DFT results

| Crystal | Case | Functional | Result |
|---|---|---|---|
| CF adsorbed on bare Ir(111) | coverage 0.98 per nm², intact | r2SCAN+rVV10 | length of the shortest adsorbate-to-surface C-Ir bond 2.00 Å; largest-magnitude change in C-F bond length on adsorption (signed) 0.045 Å |
| Ir(C2H4)2Cp adsorbed on Al/Ir-terminated IrAl(110) | - | rev-vdW-DF2 | d(C_ads–Ir_surf), shortest 2.43 Å; longest Ir-C bond length in the adsorbate 2.38 Å; max. C-C bond length (adsorbate) 1.46 Å |